As measured, unstrained MgTe (phase not stated) has a band gap of 3.49 eV.
Task: estimate the DD-r²SCANH result for MgTe [R-3m] (-0.5% biaxial strain in the (0001) plane).
Answer: calculated VBM–CBM gap 3.37 eV

Task: estimate the PET-OMAD-S (machine-learned potential) result for YZnGa [P63mc].
Answer: bulk modulus K 76 GPa

Q: What does HSE give for CoIr3Sb4Se4 [R3, no. 146]?
A: The density is 10.29 g/cm^3, the mean nearest-neighbour (NN) spacing is 2.514 Å, the a-axis length is 8.687 Å, the lattice parameter c is 10.65 Å and the average distance from the Se site to its 4 nearest neighbors is 2.545 Å.

Task: estimate the HSE result for NiAl4Ga [P4/mmm].
Answer: calculated VBM–CBM gap 0.00 eV